r2SCAN+rVV10 gives the reaction Si-O + HF → Si-F + H-O of one molecule with one Si-O bond in densified amorphous SiO2 (at one 1.65 Å bond picked for a low transition state, with the attacked Si bonded to 4 O, and the leaving O to 2 Si at an angle of 124° to the bond, with the molecule beside it, before it reacts) (remark: the glass is a bond-switching model) a distance from the attacked Si to the leaving O of 1.68 Å, a distance from the attacked Si to the molecule's F of 1.95 Å, a distance from the molecule's F to the transferred H of 1.02 Å and a distance from the leaving O to the transferred H of 3.04 Å. r2SCAN+rVV10 predicts that the reaction Si-O + H2O → Si-OH + H-O of one molecule with one Si-O bond in Si28B6P4O75 model of BPSG with three B and two P for every 14 Si (at one 1.66 Å bond picked for a low transition state, with the attacked Si bonded to 4 O, and the leaving O to 1 P and 1 Si at an angle of 123° to the bond, in the product) (remark: the glass is a bond-switching model; other bonds change too; the molecule splits at another bond first) has a distance from the attacked Si to the leaving O of 2.83 Å, a distance from the attacked Si to the molecule's O of 1.64 Å, a distance from the molecule's O to the transferred H of 1.51 Å and a distance from the leaving O to the transferred H of 1.02 Å. r2SCAN+rVV10 predicts that the reaction Si-O + HF → Si-F + H-O of one molecule with one Si-O bond in glassy SiO_x at x = 1.75 (Si40O70 structural model) (product of attack on a representative 1.62 Å Si–O bond, attacked Si initially coordinated by 4 O, leaving O by 2 Si at 135° to that bond) (remark: the glass is a bond-switching model; the attacked bond doesn't fully break) has a distance from the attacked Si to the leaving O of 1.87 Å, a distance from the attacked Si to the molecule's F of 1.67 Å, a distance from the molecule's F to the transferred H of 3.21 Å and a distance from the leaving O to the transferred H of 0.99 Å. r2SCAN+rVV10 predicts that the reaction Si-O + HBr → Si-Br + H-O of one molecule with one Si-O bond in PSG with a cation fraction P/(P + Si) of 1/9 (model Si32P4O74) (once the molecule has reacted with one 1.63 Å bond between the attacked Si (bonded to 4 O) and the leaving O (bonded to 2 Si, bond angle 126°), selected for its low transition state) (remark: the glass is a bond-switching model; the attacked bond doesn't fully break) has a distance from the attacked Si to the leaving O of 2.02 Å, a distance from the attacked Si to the molecule's Br of 2.31 Å, a distance from the molecule's Br to the transferred H of 2.45 Å and a distance from the leaving O to the transferred H of 0.97 Å. r2SCAN+rVV10 gives the reaction Si-O + HCl → Si-Cl + H-O of one molecule with one Si-O bond in organosilicate glass (SiCOH) with one methyl group to each Si (modelled as Si22C22O33H66) (at one 1.61 Å bond picked as typical, with the attacked Si bonded to 3 O and 1 C, and the leaving O to 2 Si at an angle of 149° to the bond, at the transition state) (remark: the glass is a bond-switching model) a distance from the attacked Si to the leaving O of 1.97 Å, a distance from the attacked Si to the molecule's Cl of 2.25 Å, a distance from the molecule's Cl to the transferred H of 2.13 Å and a distance from the leaving O to the transferred H of 0.98 Å. r2SCAN+rVV10 predicts that the reaction Si-O + HF → Si-F + H-O of one molecule with one Si-O bond in amorphous-phase MgSiO3 (at one 1.7 Å bond picked as typical, with the attacked Si bonded to 4 O, and the leaving O to 2 Si and 1 Mg at angles of 110° and 111° to the bond, in the product) (remark: a learned potential made the glass; other bonds change too; the search may have missed a lower form) has a distance from the attacked Si to the leaving O of 3.46 Å, a distance from the attacked Si to the molecule's F of 1.78 Å, a distance from the molecule's F to the transferred H of 3.11 Å and a distance from the leaving O to the transferred H of 0.98 Å. r2SCAN+rVV10 gives the reaction Si-O + HCl → Si-Cl + H-O of one molecule with one Si-O bond in porous organosilica glass (SiCOH) with Me/Si = 2/3 (simulation cell: Si27C18O45H54) (at the TS for a typical Si–O bond with length 1.62 Å and Si–O–Si angle 150°, attacked Si having 3 O and 1 C neighbors, leaving O having 2 Si) (remark: the glass is a bond-switching model) a distance from the attacked Si to the leaving O of 1.96 Å, a distance from the attacked Si to the molecule's Cl of 2.38 Å, a distance from the molecule's Cl to the transferred H of 1.92 Å and a distance from the leaving O to the transferred H of 1.00 Å. r2SCAN+rVV10 predicts that the reaction Si-O + H2O → Si-OH + H-O of one molecule with one Si-O bond in borosilicate glass (BSG) with 4 B atoms per 15 Si atoms (Si30B8O72 cell) (at one 1.63 Å bond picked for a low transition state and for a low product, with the attacked Si bonded to 4 O, and the leaving O to 1 B and 1 Si at an angle of 137° to the bond, with the molecule beside it, before it reacts) (remark: the glass is a bond-switching model) has a distance from the attacked Si to the leaving O of 1.64 Å, a distance from the attacked Si to the molecule's O of 3.34 Å, a distance from the molecule's O to the transferred H of 0.97 Å and a distance from the leaving O to the transferred H of 2.02 Å. r2SCAN+rVV10 gives the reaction Si-O + NH3 → Si-NH2 + H-O of one molecule with one Si-O bond in amorphous Si4O5N2 (at one 1.61 Å bond picked as typical, with the attacked Si bonded to 3 O and 1 N, and the leaving O to 2 Si at an angle of 131° to the bond, with the molecule beside it, before it reacts) (remark: a learned potential made the glass) a distance from the attacked Si to the leaving O of 1.65 Å, a distance from the attacked Si to the molecule's N of 1.86 Å, a distance from the molecule's N to the transferred H of 1.02 Å and a distance from the leaving O to the transferred H of 2.69 Å. r2SCAN+rVV10 gives the reaction Si-O + H2 → Si-H + H-O of one molecule with one Si-O bond in fluorinated silica glass (SiOF) at 7 at.% F (simulated as Si36F8O68) (at one 1.63 Å bond picked for a low product, with the attacked Si bonded to 4 O, and the leaving O to 2 Si at an angle of 123° to the bond, in the product) (remark: the glass is a bond-switching model) a distance from the attacked Si to the leaving O of 3.17 Å, a distance from the attacked Si to the molecule's attacking H of 1.46 Å, a distance from the molecule's attacking H to the transferred H of 3.05 Å and a distance from the leaving O to the transferred H of 0.97 Å. r2SCAN+rVV10 gives the reaction Si-O + H2 → Si-H + H-O of one molecule with one Si-O bond in amorphous SiOCN with 11% H (modelled as Si40O40N18C10H14) (at one 1.68 Å bond picked for a low transition state, with the attacked Si bonded to 2 O, 1 N and 1 C, and the leaving O to 2 Si at an angle of 153° to the bond, in the product) (remark: the glass is a bond-switching model) a distance from the attacked Si to the leaving O of 2.88 Å, a distance from the attacked Si to the molecule's attacking H of 1.47 Å, a distance from the molecule's attacking H to the transferred H of 2.52 Å and a distance from the leaving O to the transferred H of 0.97 Å. r2SCAN+rVV10 gives the reaction Si-O + HF → Si-F + H-O of one molecule with one Si-O bond in amorphous SiO2 with one OH group per six Si atoms (Si36O75H6 model) (product of attack on a representative 1.62 Å Si–O bond, attacked Si initially coordinated by 4 O, leaving O by 2 Si at 131° to that bond) (remark: the glass is a bond-switching model; the attacked bond doesn't fully break) a distance from the attacked Si to the leaving O of 2.00 Å, a distance from the attacked Si to the molecule's F of 1.65 Å, a distance from the molecule's F to the transferred H of 2.81 Å and a distance from the leaving O to the transferred H of 1.01 Å. r2SCAN+rVV10 gives the reaction Si-O + NH3 → Si-NH2 + H-O of one molecule with one Si-O bond in amorphous-phase Al2SiO5 (at one 1.57 Å bond picked for a low transition state, with the attacked Si bonded to 4 O, and the leaving O to 1 Si and 1 Al at an angle of 147° to the bond, with the molecule beside it, before it reacts) (remark: a learned potential made the glass; other bonds change too) a distance from the attacked Si to the leaving O of 1.58 Å, a distance from the attacked Si to the molecule's N of 2.95 Å, a distance from the molecule's N to the transferred H of 1.03 Å and a distance from the leaving O to the transferred H of 1.89 Å. r2SCAN+rVV10 gives the reaction Si-O + NH3 → Si-NH2 + H-O of one molecule with one Si-O bond in amorphous silicon oxycarbide with 9% C and no H (modelled as Si42C10O64) (at one 1.68 Å bond picked for a low transition state and for a low product, with the attacked Si bonded to 3 O and 1 C, and the leaving O to 2 Si at an angle of 125° to the bond, in the product) (remark: the glass is a bond-switching model) a distance from the attacked Si to the leaving O of 3.50 Å, a distance from the attacked Si to the molecule's N of 1.72 Å, a distance from the molecule's N to the transferred H of 1.63 Å and a distance from the leaving O to the transferred H of 1.00 Å. r2SCAN+rVV10 gives the reaction Si-O + HF → Si-F + H-O of one molecule with one Si-O bond in amorphous Zn2SiO4 (at one 1.61 Å bond picked as typical, with the attacked Si bonded to 4 O, and the leaving O to 1 Si and 2 Zn at angles of 130° and 139° to the bond, in the product) (remark: a learned potential made the glass; other bonds change too; the molecule splits at another bond first; the attacked bond doesn't fully break) a distance from the attacked Si to the leaving O of 1.72 Å, a distance from the attacked Si to the molecule's F of 1.91 Å, a distance from the molecule's F to the transferred H of 2.64 Å and a distance from the leaving O to the transferred H of 1.09 Å. r2SCAN+rVV10 gives the reaction Si-O + H2O → Si-OH + H-O of one molecule with one Si-O bond in amorphous-phase HfSiO4 (product of attack on a representative 1.62 Å Si–O bond, attacked Si initially coordinated by 4 O, leaving O by 2 Si at 140° to that bond) (remark: a learned potential made the glass; other bonds change too) a distance from the attacked Si to the leaving O of 3.99 Å, a distance from the attacked Si to the molecule's O of 1.66 Å, a distance from the molecule's O to the transferred H of 1.61 Å and a distance from the leaving O to the transferred H of 0.99 Å. r2SCAN+rVV10 predicts that the reaction Si-O + HF → Si-F + H-O of one molecule with one Si-O bond in CH2-bridged OSG (SiCOH) with CH2 at 25% of the bridging sites (modeled as Si32C16O48H32) (at one typical 1.62 Å bond of the attacked SiO4 unit, leaving O shared by 2 Si with a bond angle of 144°, molecule adjacent prior to reaction) (remark: the glass is a bond-switching model) has a distance from the attacked Si to the leaving O of 1.65 Å, a distance from the attacked Si to the molecule's F of 3.57 Å, a distance from the molecule's F to the transferred H of 0.95 Å and a distance from the leaving O to the transferred H of 1.68 Å.